Formula & Space group & Case & Functional & Result \\
\hline
Pt$_2$PdRuGe$_2$Si$_2$ & Pm & - & MACE-MPA-0 (machine-learned potential) & G$_{Hill}$ 63.67 GPa; VRH-averaged elastic modulus E 169.4 GPa \\
W$_3$MoS$_8$ & Imm2 & +2% strain applied along the [100] axis & PBE+D3(BJ) & lattice constant a 3.216 angstrom; cell parameter along the b axis 24.16 angstrom; c 5.437 angstrom; volumetric mass density 7.107 g/cm^3; average nearest-neighbor distance 2.400 angstrom; minimum distance from W to its nearest neighbors 2.394 angstrom \\
Sn$_5$GeSi$_2$ & Cm & - & r²SCAN & lattice constant a 14.50 angstrom; cell parameter along the b axis 4.365 angstrom; c 7.570 angstrom; volumetric mass density 5.084 g/cm^3; average nearest-neighbor distance 2.638 angstrom; lattice angle β of the conventional cell 99.99 deg \\
Sr$_2$HfTiO$_6$ & Amm2 & -2.4% strain applied along the [100] axis & r²SCAN & lattice constant a 7.769 angstrom; cell parameter along the b axis 5.749 angstrom; c 5.790 angstrom; volumetric mass density 6.391 g/cm^3; average nearest-neighbor distance 2.072 angstrom; minimum distance from Sr to its nearest neighbors 2.654 angstrom \\